Calculated properties

| compound | symmetry | case | functional | remark | result |
|---|---|---|---|---|---|
| Ca2 Ge2 P2 Pd1 Rh3 | #5 | - | DFT (PBEsol) | - | volume 17 Å^3/atom |
| In1 La4 O12 Sc3 | #2 | - | MACE-MPA-0 (machine-learned potential) | - | bulk modulus B 152 GPa |
| Co2SbPO6 | Cmcm | - | PET-OMat-S (machine-learned potential) | not the ground state | lowest zone-center optical phonon frequency (negative if imaginary) -33.31 1/cm |
| Al1 As1 In1 P1 | #156 | - | DFT (PBEsol) | - | C33 140.0 GPa; C44 27.47 GPa; ν (Hill average) 0.289; empirically estimated Vickers hardness 5.074 GPa; longitudinal acoustic velocity (polycrystalline average) 5.147 km s⁻¹; transverse wave speed c_T in a polycrystalline solid 2.804 km s⁻¹ |
| Al1 Ga2 Sb3 | #8 | - | DFT (PBEsol) | doubtful: the gap is so narrow that the bands may be inverted | m_e* 0.02 m_e |
| Ca4 Te5 Zn1 | #166 | - | r2SCAN meta-GGA | - | computed direct band gap 1.793 eV |
| Cl1 Sb1 Te1 | #156 | - | HSE06+D3 | - | theoretical density 4.996 g cm⁻³; ⟨d_NN⟩ 2.910 angstrom; cell length a 4.136 angstrom; c 6.391 angstrom; mean Sb-site bond distance (CN = 6) 2.916 angstrom |
| Al2 S1 Se1 Te1 | #8 | - | HSE06 hybrid DFT | - | computed electronic band gap 2.2 eV |
| Ca1 Co2 Mg1 Si2 | #164 | - | mBEEF | - | density of electronic states g(E) within roughly 0.2 eV on either side of the Fermi level 0.397 states/eV per atom; spin polarization near E_F 2.44 %; maximum local spin moment 0.687 μ_B |
| Sb2 Se1 Sr4 | #139 | - | SevenNet-l3i5 (machine-learned potential) | without LO-TO splitting | maximum zone-center phonon frequency (no LO-TO splitting) 236 1/cm |
| full-Heusler FeCo₂In | - | - | SCAN | - | density of electronic states g(E) within roughly 0.2 eV on either side of the Fermi level 0.762 states/eV per atom; Fermi-surface average of v_F 3.433 10⁵ m/s; spin polarization near E_F -54.00 %; maximum local spin moment 3.000 μ_B |
| Ag1 Li1 Si2 | #187 | - | optPBE-vdW | without LO-TO splitting | maximum zone-center phonon frequency (no LO-TO splitting) 645 1/cm |
| Pt3 S3 Se1 Te2 | #156 | P3m1 configuration, 17% heteroatomic pairs | vdW-DF-C09 | doubtful: it includes the strain energy of another functional's geometry | heat of formation -0.4 eV per atom |
| Re3 S2 Se4 Te2 W1 | #6 | - | DFT-LDA | - | computed electronic band gap 0.0 eV |
| Ag1 As1 Pb1 S4 | #82 | - | HSE06 hybrid DFT | - | computed electronic band gap 2.4 eV |
| MnPdPtNi | Pmmm | - | DFT (PBEsol) | doubtful | density of electronic states g(E) within roughly 0.2 eV on either side of the Fermi level 0.935 states/eV per atom; spin polarization near E_F 6.65 % |
| Cu3 Sc3 Se8 Si1 | #81 | - | HSE06 hybrid DFT | - | heat of formation -1.0 eV per atom |
| Ag4 Co1 | #72 | ε_[100] = +1.5%, uniaxial | DFT (PBEsol) | - | net magnetic moment μ 0.3 μB per atom |
| Li1 Lu1 S2 | #166 | - | r2SCAN meta-GGA | - | volume 19 Å^3/atom |
| Co1 Cu2 Ga1 Sc4 | #166 | - | PBEsol+DMFT | - | max. long-lived d moment (PM state) 0.117 μ_B; highest instantaneous on-site magnetic moment of the d electrons 1.431 μ_B; quasiparticle mass enhancement 1.047 |
| YAB (YAl₃B₄O₁₂) | - | P = 12 GPa | HSE06 hybrid DFT | doubtful | orientationally averaged effective hole mass (harmonic average) 5.857 m_e |
| Mo1 S1 Se3 Te2 W2 | #1 | Cm configuration, 17% heteroatomic pairs | M06-SX | doubtful: it includes the strain energy of another functional's geometry | ΔE relative to the Cm ordered structure (42% unlike pairs) -8.105 meV atom⁻¹ |
| C3 Ge4 Si6 Sn1 | #8 | - | MS1 | - | density of electronic states g(E) within roughly 0.4 eV on either side of the Fermi level 0.167 states/eV per atom |
| N1 Np1 | #194 | - | r2SCAN meta-GGA | doubtful; without LO-TO splitting | maximum zone-center phonon frequency (no LO-TO splitting) 321 1/cm |